Crystal  Symmetry  Case  Theory  Remark  Result
tungsten hemiboride  I4/mcm, #140  under -2% of biaxial strain in the (001) plane  GGA-PBEsol  -  density of states N(E) averaged over approximately EF ± 0.4 eV 0.547 states/eV per atom
ordered Ta0.4Nb0.6N  P-6m2, #187  neutral Nb vacancy (VNb) (site 2 of 2), 40-atom cell  GGA-PBE  -  density of states N(E) averaged over approximately EF ± 0.4 eV 0.228 states/eV per atom
B2 ruthenium monoaluminide  -  neutral Ru-on-Al antisite (RuAl), 32-atom cell  r2SCAN meta-GGA  -  density of states N(E) averaged over approximately EF ± 0.4 eV 0.779 states/eV per atom
intermetallic Mo2Pt3Au3  P4mm, #99  -  DFT-LDA  -  density of states N(E) averaged over approximately EF ± 0.4 eV 1.554 states/eV per atom
Cu6SbAsSe8  Amm2, #38  -  GGA-PBE  -  density of states N(E) averaged over approximately EF ± 0.4 eV 0.502 states/eV per atom; excess enthalpy over a mechanical mixture of I-42m Cu3SbSe4 and I-42m Cu3AsSe4 1.583 meV/atom
BaLaAl2Si2  P6/mmm  neutral Si vacancy, 36-atom cell  PW91  -  density of states N(E) averaged over approximately EF ± 0.4 eV 0.534 states/eV per atom
carborundum  Pm, #6  B dopant on a C site (BC) (site 2 of 6), 1 in 12  TPSS  -  density of states N(E) averaged over approximately EF ± 0.4 eV 0.042 states/eV per atom
Si2CGe  P-4m2, #115  neutral C vacancy (VC), 32-atom cell  SCAN  -  density of states N(E) averaged over approximately EF ± 0.4 eV 0.256 states/eV per atom
SnPt3S2Se6  P3m1, #156  -  r2SCAN meta-GGA  -  density of states N(E) averaged over approximately EF ± 0.4 eV 0.115 states/eV per atom
intermetallic Pt3Al  P4/mbm, #127  Sn dopant on an Al site (SnAl), 25% Sn  GGA-PBEsol  doubtful: the average over energy may be far from the value at the Fermi level itself, and can even change the other way  density of states N(E) averaged over approximately EF ± 0.4 eV 0.509 states/eV per atom
ordered EuSe0.5S0.5  P4/mmm, #123  -  GGA-PBE  doubtful  density of states N(E) averaged over approximately EF ± 0.4 eV 0.248 states/eV per atom; spin polarisation in the vicinity of the Fermi level 81.62 %
Cu3SbSe4  I-42m, #121  -  GGA-PBE  -  density of states N(E) averaged over approximately EF ± 0.4 eV 0.439 states/eV per atom
Hf2CrN3  Fmmm  -  GGA-PBE  -  density of states N(E) averaged over approximately EF ± 0.4 eV 0.313 states/eV per atom; spin polarisation in the vicinity of the Fermi level 1.89 %; largest local magnetic moment (spin contribution) 2.617 μB
Ti4CN  I-4m2, #119  B dopant on a N site (BN), 1 in 5  GGA-PBEsol  -  density of states N(E) averaged over approximately EF ± 0.4 eV 0.659 states/eV per atom
rock-salt zirconium(III) nitride  Fm-3m, #225  -  r2SCAN meta-GGA  -  density of states N(E) averaged over approximately EF ± 0.4 eV 0.324 states/eV per atom
intermetallic Ni2Au2In3Sn3  P3m1, #156  -  GGA-PBEsol  -  density of states N(E) averaged over approximately EF ± 0.4 eV 0.345 states/eV per atom
intermetallic AgCuIn4  I422, #97  -  GGA-PBEsol  -  density of states N(E) averaged over approximately EF ± 0.4 eV 0.394 states/eV per atom
ordered Ta0.5Nb0.5C  P-6m2, #187  -  AM05  -  density of states N(E) averaged over approximately EF ± 0.4 eV 0.740 states/eV per atom
intermetallic NiCuAl2  P4/mmm, #123  Ga dopant on an Al site (GaAl), 25% Ga  rSCAN  -  density of states N(E) averaged over approximately EF ± 0.4 eV 0.226 states/eV per atom
Sn2GeSi  P3m1  neutral Sn vacancy (next to 4 Sn), 32-atom cell  GGA-PBEsol  -  density of states N(E) averaged over approximately EF ± 0.4 eV 0.263 states/eV per atom
ruthenium aluminum silicide Ru3Al2Si  P-3m1, #164  -  GGA-PBEsol  -  density of states N(E) averaged over approximately EF ± 0.4 eV 0.506 states/eV per atom; Hill shear modulus 126.8 GPa; E_VRH 324.0 GPa; Γ-point frequency of the computational cell's topmost phonon branch 359.4 cm⁻¹; polarization-averaged intraband plasma energy 6.013 eV; intraband plasma frequency ωp (E ∥ ab) 6.271 eV
rock-salt hafnium(III) nitride  Fm-3m, #225  -  rVV10  -  density of states N(E) averaged over approximately EF ± 0.4 eV 0.293 states/eV per atom
NdBi2O4Br  P4/mmm, #123  -  GGA-PBEsol  -  density of states N(E) averaged over approximately EF ± 0.4 eV 0.613 states/eV per atom; spin polarisation in the vicinity of the Fermi level 96.88 %; largest local magnetic moment (spin contribution) 2.780 μB
O3-NaTiO2  R-3m  neutral Ti-on-Na antisite, 28-atom cell  GGA-PBE  -  density of states N(E) averaged over approximately EF ± 0.4 eV 0.409 states/eV per atom; spin polarisation in the vicinity of the Fermi level 27.96 %; largest local magnetic moment (spin contribution) 0.491 μB
Ga3AsSb2  P3m1  neutral Sb vacancy (site 1 of 2), 24-atom cell  optB88-vdW  doubtful  density of states N(E) averaged over approximately EF ± 0.4 eV 0.168 states/eV per atom
intermetallic RuCuAl4  R-3m, #166  neutral Ru vacancy (VRu), 24-atom cell  MS2  -  density of states N(E) averaged over approximately EF ± 0.4 eV 0.385 states/eV per atom
NbWAl6  P4/mmm  neutral Nb-on-Al antisite (next to 8 Al, 2 Nb and 2 W), 32-atom cell  DFT-LDA  -  density of states N(E) averaged over approximately EF ± 0.4 eV 0.418 states/eV per atom
TiSSe  P3m1, #156  neutral interstitial Se (Se_{i}), 27-atom cell  DFT-LDA  -  density of states N(E) averaged over approximately EF ± 0.4 eV 0.415 states/eV per atom
elemental sulfur  Pm-3m, #221  -  LAK  -  density of states N(E) averaged over approximately EF ± 0.4 eV 0.479 states/eV per atom
TiTaGe2Si2  F222, #22  -  GGA-PBE  -  density of states N(E) averaged over approximately EF ± 0.4 eV 0.305 states/eV per atom
copper monoxide  P42/mmc, #131  neutral O vacancy (VO), 32-atom cell  GGA-PBE  -  density of states N(E) averaged over approximately EF ± 0.4 eV 0.586 states/eV per atom
beryllium yttrium niobium silicide Be2YNbSi2  P-3m1, #164  neutral Be-on-Si antisite (BeSi), 24-atom cell  GGA-PBE  -  density of states N(E) averaged over approximately EF ± 0.4 eV 0.292 states/eV per atom